First-principles data

| Formula | Space group | Case | Theory | Remark | Result |
|---|---|---|---|---|---|
| amorphous HfO$_{2}$ surface bearing 6.7 OH groups per nm² | - | reaction O-H* + HfI4 → O-HfI3* + HI at a full inhibitor layer of trimethoxy(propyl)silane (bound by Si(nPr)(OMe)3 + H* → SiC5H13O2* + CH4O; 2.5 per nm²), 1.19 nm² supercell | ωB97M-V//r2SCAN+rVV10 | not checked against measurements; one patch of a glass that a learned potential made; the separated products may be too high | reaction energy (from the separated reactants to the separated products) -0.95 eV |
| InGaZnO$_{4}$ (amorphous, low density, 4.75 g/cm³) | - | O atom (bonded to 3 In and 1 Zn; 3.17 Å from the defect) at interstitial H (charge +1; as a hydroxyl; nearest metals Zn at 2.5 Å, Ga at 2.6 Å, Zn at 2.6 Å, In at 2.6 Å and In at 2.8 Å) | r2SCAN meta-GGA | such values missed their lab check; a learned potential made the glass | quadrupole coupling C_Q of ¹⁷O -0.89 MHz; field-gradient asymmetry η 0.60 |
| a free-standing (100) film of 8 cation layers cut from tetragonal (P42/nmc) ZrO2 | - | indexed on a 3.6 × 3.6 × 5.2 Å cell, at +3% biaxial strain, bare | LDA on r2SCAN+rVV10 geometries | not checked against measurements; the film left that phase as it relaxed, and what it became depends on the search | excess energy per surface area (mean of both faces, relative to the equally strained crystal) 1.414 J/m²; energy relative to the bulk monoclinic (P21/c) phase without strain 589.3 meV per cation; magnitude of the difference between its faces' vacuum levels 0.00 eV |
| a-SiO$_{2}$ (4.1 Si-CH$_{3}$/nm²) | - | C atom (in a molecule with no bond to the surface; bonded to H, C and N; 1.4 Å below the adsorbate-free surface's top heavy atom) of intact adsorbed imidazole, adsorbed at an areal density of 0.69/nm² | HSE06 ΔSCF on r2SCAN+rVV10 geometries | not checked against measurements; one small patch, and a learned potential made the glass | core-level C 1s binding-energy shift (relative to C bonded to H, C and N in gaseous imidazole, 1.37 and 1.37 Å from its heavy neighbours) -1.42 eV |
| single Ta atom on a pristine 2D GaS sheet, one monolayer thick and freestanding | - | - | HSE06+rVV10 on r2SCAN+rVV10 geometries | the same calculation in r2SCAN+rVV10 missed its lab check; a lower state that displaces an atom of the sheet isn't counted | binding energy (at its deepest site, against the free atom, positive if bound) 4.03 eV |
| gaseous CrOCl4 | - | name: tetrachlorooxochromium | binary-encounter-Bethe (BEB) theory on Hartree-Fock orbitals with an ωB97M-V threshold | not checked against measurements; its ionization threshold is unsure; Hartree-Fock's electronic state may differ from DFT's; spin-contaminated | total electron-impact ionization cross section at 100 eV 15.0 Å²; total electron-impact ionization cross section at 200 eV 12.3 Å²; total electron-impact ionization cross section at 500 eV 7.39 Å²; total electron-impact ionization cross section at 1000 eV 4.53 Å² |
| β-gallium(III) oxide | - | substitutional arsenic on the oxygen site, O site type: 4 × Ga at mean 2.01 Å, spin polarization 0 μB at q = +5 and 1 μB at q = +4 | HISS | it has rearranged away from the named sites; the same atoms are lower as another defect; one charge is never the lowest (negative U); an unsure charge correction; the host also self-traps holes; such values missed their lab check | vertical emission energy if radiative (hole capture at charge +4) 0.87 eV |
| RuCl(CO)$_{2}$ adsorbed on Ru/Si-terminated CsCl-type RuSi(110) | - | - | rev-vdW-DF2 | - | net Bader charge on the adsorbate -0.75 e; work function change on adsorption (one adsorbate per 0.97 nm²) 0.49 eV; highest harmonic wavenumber of the adsorbate 1983 cm-1 |
| F on O's site in amorphous In-Ga oxide (In:Ga = 1:1) | - | Fermi level at the conduction band minimum, against ½F2 and ½O2 | HSE06 (relaxed in HSE06) | a learned potential made the glass; not checked against measurements; some sites trap no further electrons | standard deviation over sites of the formation energy (charge +1) 0.26 eV |
| amorphous Al$_{2}$O$_{3}$ surface bearing 7.2 OH groups per nm² | - | reaction [C4H10O3Si]H* + MoO2Cl2 → [C4H10O3Si]MoO2Cl* + HCl at a full inhibitor layer of butyltrihydroxysilane (bound by Si(nBu)(OH)3 + OH* → SiC4H11O3* + H2O; 3.6 per nm²), less one molecule per cell,, 1.11 nm² supercell | r2SCAN+rVV10 | not checked against measurements; one patch of a glass that a learned potential made; the reference layer relaxed to a lower form; the separated products may be too high; the slab has a lower form | reaction energy (from the separated reactants to the separated products) 0.05 eV |
| a-SiO$_{2}$/ML-MoS$_{2}$ | - | O atom (bonded to 1 H at 0.96 Å and 1 Si at 1.61 Å with an angle of 118°; 1.1 Å into the amorphous SiO2 from the interface) in a stack | HSE06 on HSE06+D3(BJ) geometries | one small model of the interface | intrinsic-atomic-orbital (IAO) charge of O (ground state) -0.86 e |
| β-Si3N4(0001) with 6.0 NH2 and 6.0 NH per nm² | - | band of the symmetric N-H stretch of weakly hydrogen-bonded NH2 bonded to Si (3 modes per cell) at the reacting site before the step N-H* + Si(nPr)Cl3 → N-Si(nPr)Cl2* + HCl, 1.5 nm² cell | rev-vdW-DF2 | such values missed their lab check in r2SCAN+rVV10 | harmonic wavenumber (intensity-weighted mean) 3391 cm-1 |
| C2H4 adsorbed on Si(100)-(2×1), with one H on each dimer atom | - | coverage 0.85 per nm², reacted: C2H5 (with H from the surface, on Si) | HSE06-D3//r2SCAN+rVV10 | not checked against measurements; other products may be lower | reactive adsorption energy from the gas (negative if exothermic) -1.77 eV |
| H-transfer step from adsorbed CH$_{2}$CHCCH to the Mo(321) surface, CH$_{2}$CHCCH* → CH$_{2}$CHCC* + H* | - | - | optB88-vdW//rev-vdW-DF2 | not checked against measurements | reaction energy (each species adsorbed separately) -0.12 eV |
| GaN (wurtzite), Y content 8.33% of cation sites | - | (0001)-oriented film at +2% biaxial strain, single Ga$_{44}$Y$_{4}$N$_{48}$ special quasirandom structure | r2SCAN+rVV10 | - | density 5.855 g/cm³; effective polar phonon frequency (perpendicular to c) 507 cm-1; effective polar phonon frequency (along c) 474 cm-1 |
| gaseous WF2 | - | name: tungsten difluoride | ωB97M-V//ωB97X-D3(BJ) | the singlet is spin-contaminated, so the true gap is probably about twice this; a ground state's spin is unsure | electronic energy of the singlet relative to the triplet 0.35 eV |
| wurtzite aluminum nitride | P6$_{3}$mc, No. 186 | substitutional boron on the nitrogen site, q = -2, defect density 1×10²⁰ cm⁻³, without phonon-carrier scattering, orientational average | r2SCAN + T-matrix and Boltzmann transport | this method missed its lab check on dopants that give free carriers; the defect's scattering is probably a little low; the change in the bonds probably reaches beyond the atoms calculated | lattice thermal conductivity at 300 K (free paths limited by boundaries to 20 nm) 30.2 W/(m K); lattice thermal conductivity at 300 K (free paths limited by boundaries to 100 nm) 67.8 W/(m K); lattice thermal conductivity at 300 K (free paths limited by boundaries to 1000 nm) 121 W/(m K) |
| LuNiC$_{2}$ | Amm2, No. 38 | - | r2SCAN meta-GGA | not checked against measurements; the lattice has imaginary phonons at 295 K in one or more functionals | ballistic conductance per area (across the (001) plane) 0.171 ×10¹⁵ S/m²; ballistic conductance per area (across the (100) plane) 0.584 ×10¹⁵ S/m²; ballistic conductance per area (across the (010) plane) 0.265 ×10¹⁵ S/m²; ballistic conductance per area (across the (110) plane) 0.469 ×10¹⁵ S/m²; ballistic conductance per area (across the (101) plane) 0.510 ×10¹⁵ S/m²; ballistic conductance per area (across the (011) plane) 0.236 ×10¹⁵ S/m² |
| single gas-phase pair of neutral Pd and I atoms | - | lowest-lying state found, classical elastic scattering, repulsive part of the interaction, vs. relative kinetic energy | scalar-relativistic PBE0 | not checked against measurements | momentum-transfer cross section (at 100 eV) 5.34 Å²; momentum-transfer cross section (at 300 eV) 3.54 Å²; momentum-transfer cross section (at 1000 eV) 2.00 Å²; momentum-transfer cross section (at 3000 eV) 1.09 Å² |
| ordered Hf$_{0.5}$Zr$_{0.5}$O$_{2}$ | Pc, No. 7 | nitrogen-carbon pair (N$_{O}$–C$_{O}$), polar orthorhombic phase, alternating Hf and Zr (001) planes, charge state +3, at the O site coordinated by 2 Hf (2.04–2.13 Å) and 1 Zr (2.17 Å) and the O site coordinated by 2 Hf (2.13–2.25 Å) and 2 Zr (2.13–2.26 Å) | r2SCAN meta-GGA | such values missed their lab check, which had only other elements; the frozen core may make Hf's shifts 10 to 20% too large | initial-state Hf 4f binding-energy shift from the perfect crystal (one atom 2.0 Å from the defect's centre) 0.17 eV; initial-state Hf 4f binding-energy shift from the perfect crystal (one atom 2.8 Å from the defect's centre) 0.58 eV; initial-state Hf 4f binding-energy shift from the perfect crystal (one atom 3.3 Å from the defect's centre) 0.62 eV |
| wurtzite-type CoO(0001) surface with a bridging OH coverage of 5.7 nm⁻² (model of the native oxide of Co) | - | reaction C6H6N* + H* → aniline at a full inhibitor layer of aniline (bound by aniline + OH* → C6H6N* + H2O; 3.6 per nm²), 1.40 nm² supercell | HSE06-D3(BJ)//r2SCAN+rVV10 | r2SCAN+rVV10 missed its lab check on layers' densities and losses; a lower path may exist | activation barrier 0.90 eV |
| O-transfer step from adsorbed WOCl to the W(110) surface, WOCl* → WCl* + O* | - | - | optB88-vdW//rev-vdW-DF2 | the same calculation in rev-vdW-DF2 missed its lab check | activation barrier from the adsorbed reactant 1.01 eV |
| Si2N2O | Cmc21 | vacancy of N next to a vacancy of Si, charge 0, spin 1/2, about C1 symmetry, nucleus: Si with 1 O at 1.62 Å and 3 N at 1.72 to 1.74 Å, 4.26 Å from the atom with the most spin | HSE06 hybrid DFT | the isotropic part lacks core polarization | isotropic ²⁹Si hyperfine coupling a 1.76 MHz; axial ²⁹Si hyperfine coupling b (A∥ = a + 2b) -0.16 MHz |
| nonpolar layered hexagonal Al$_{0.75}$Sc$_{0.25}$N with its layers held flat and zinc substituting for 4.17% of the cations and oxygen for 4.17% of the anions | - | stress-free, Al$_{34}$Sc$_{12}$Zn$_{2}$N$_{46}$O$_{2}$ SQS supercell, one configuration | DFT (PBEsol) | not checked against measurements | energy relative to the wurtzite phase 93.5 meV per formula unit |